Simulation summary

DFT-r2SCAN predicts that ordered HgBeS1.5Se0.5 (space group P3m1, #156) has a density of 5.989 g/cm³, a mean distance to the nearest neighbour of 2.278 Å, a lattice constant a of 3.815 Å, a lattice constant c of 13.07 Å and a mean distance from the Be site to its 4 nearest neighbours of 2.261 Å.
rVV10 predicts that NbSnMo2S8 (space group P-6m2) has a density of 4.566 g/cm³, a mean distance to the nearest neighbour of 2.504 Å, a lattice constant a of 3.366 Å, a lattice constant c of 24.46 Å and a mean distance from the Sn site to its 6 nearest neighbours of 2.564 Å.
DFT-PBEsol predicts that Hf5CAs4 (space group R-3m) has a density of 11.28 g/cm³, a mean distance to the nearest neighbour of 2.571 Å, a lattice constant a of 3.607 Å, a lattice constant c of 47.19 Å and a mean distance from the As site to its 6 nearest neighbours of 2.674 Å.
DFT-PBE gives Pt2In3 (space group P-3m1, #164) a density of 11.74 g/cm³, a mean distance to the nearest neighbour of 2.763 Å, a lattice constant a of 4.616 Å, a lattice constant c of 5.633 Å and a mean distance from the Pt site to its 11 nearest neighbours of 2.944 Å. As measured, Pt2In3 (P-3m1) has a = 4.53, c = 5.51 Å (D5_13).